At the r²SCAN ΔSCF on r²SCAN+rVV10 geometries level, an O atom (bonded to C; O-C 1.14 Å; one of 3 alike) of intact adsorbed Mo(CO)6 on bare (111)-oriented iridium surface (adsorbed at a surface density of 0.98 × 10¹⁴ per cm²) (remark: its lab check passed, but had no case like this; at best metastable, as a reacted form is lower; a charge-transfer final state, so the main line may lie higher) shows a core-level O 1s binding energy (from the Fermi level, calibrated to one measured line) of 532.19 eV.

According to HSE06+D3(BJ)//r²SCAN+rVV10, a 2-atom Ir cluster on bare α-Al2O3(0001) (lowest form found, unreacted with the surface) (remark: the same calculation in r2SCAN+rVV10 missed its lab check; the flat form isn't level) has a binding energy per atom against isolated adatoms (positive if bound) of 1.40 eV, an energy to detach one atom as an isolated adatom of 2.81 eV and a binding energy per atom against free atoms (positive if bound) of 3.44 eV.

At the ωB97X-D3(BJ) level, the reactant complex of the gas-phase protolysis Cu(Me-amd) + N2H4 → Cu(NH2NH) + HMe-amd (singlet; HMe-amd: N,N'-dimethylacetamidine, Me-amd: N,N'-dimethylacetamidinate) shows a H-N distance (bond that the reaction forms) of 2.16 Å and a H-N Mayer bond order (bond that the reaction forms) of 0.07.

According to rev-vdW-DF2 on r²SCAN+rVV10 geometries, the reaction Si-C + NH3 → Si-NH2 + H-C of one molecule with one Si-C bond in OSG (SiCOH) with a Si-CH2-Si to Si-O-Si ratio of 1:3 (Si32C16O48H32 cell) (for one 1.84 Å Si–C bond selected for low product energy, attacked Si coordinated by 3 O and 1 C, leaving C by 2 H and 2 Si, at 106°, 111° and 117° to the breaking bond) (remark: the same calculation in r2SCAN+rVV10 missed its lab check on reaction energies; the glass is a bond-switching model) has a reaction energy (from the free gas and the empty glass, negative if favourable) of -0.58 eV.

At the PBE0-D3(BJ)//ωB97X-D3(BJ) level, the reaction CF3CH2OH(g) + e⁻ → CF2CH2OH(g) + F⁻(g) (parent molecule: 2,2,2-trifluoroethanol) (remark: not checked against measurements) shows a thermochemical threshold energy at 0 K of 2.04 eV.

At the DFT-PBEsol level, wurtzite GaN alloyed with Y at 33.3% of the cation sites ((0001) layer under equibiaxial strain of +3%, one Ga32Y16N48 special quasi-random cell, domain-wall-free polarity inversion through the h-BN-like layered structure) (remark: not checked against measurements) shows a switching barrier of 199.1 meV per formula unit and an energy of the reversed state relative to the start, with the dopants left in place of -0.2 meV per formula unit.

According to r²SCAN + Kubo-Greenwood on PBEsol geometries, atomic site-swapping disorder in NbAl3 (I4/mmm, No. 139) (D022 phase, LRO parameter η = 0.00, with 1 fully ordered and 0 fully disordered, no thermal vibrations, isotropic average) (remark: not checked against measurements; a cell changed shape, which a film might not allow) has a residual resistivity of 132 μΩ cm.

At the HSE06 + Boltzmann transport with a constant mean free path level, Cu2TlSe2 (I4/mmm, No. 139) (r2SCAN-relaxed structure) (remark: the same calculation in r2SCAN missed its lab check; so anisotropic that a polycrystal's value can lie far from the mean) shows an ordinary weak-field Hall coefficient at 295 K (negative if electron-like) (field along a) of 2.34 ×10⁻¹⁰ m³/C, an ordinary weak-field Hall coefficient at 295 K (negative if electron-like) (field along c) of 3.82 ×10⁻¹⁰ m³/C and an ordinary weak-field Hall coefficient at 295 K (negative if electron-like) (averaged over directions) of 2.83 ×10⁻¹⁰ m³/C.

At the ωB97M-V//ωB97X-D3(BJ) level, the gas-phase dissociation TiCl2(OH)2⁺ → TiCl(OH)2⁺ + Cl (remark: not checked against measurements) shows a dissociation energy at 0 K of 1.42 eV.

According to ωB97X-D3(BJ), the first-order saddle point on the gas-phase potential energy surface for CH3CH2SH + Si(NH2)4 → NH3 + Si(NH2)3(SCH2CH3) (singlet path; second reactant: a molecular model of an amino group; surface modeled: silicon nitride) has a magnitude of the imaginary frequency of 139 cm-1 and a total Hirshfeld charge on the first reactant's atoms of -0.31 e.

According to DD-PBE0 on HSE06 geometries, a Ga-on-Hf substitution (Ga_Hf) in ordered Hf0.5Zr0.5O2 (Pc, No. 7) (polar orthorhombic phase, Hf and Zr in alternate (001) planes, charge 0, spin 1/2, about C1 symmetry, nucleus: Hf with 7 O at 2.02 to 2.36 Å, 2.36 Å from the atom with the most spin) (remark: a lower, rearranged state exists; the isotropic part lacks core polarization) has an isotropic ¹⁷⁷Hf hyperfine coupling a of -12.2 MHz and an axial ¹⁷⁷Hf hyperfine coupling b (A∥ = a + 2b) of -0.43 MHz.

According to r²SCAN+rVV10//rev-vdW-DF2, the reaction MoCp(CO)2* → MoCp(CO)* + CO* on Mo(321) (remark: the same calculation in rev-vdW-DF2 missed its lab check; the saddle has no imaginary mode on a rigid slab) has an activation barrier from the adsorbed reactant of 0.21 eV.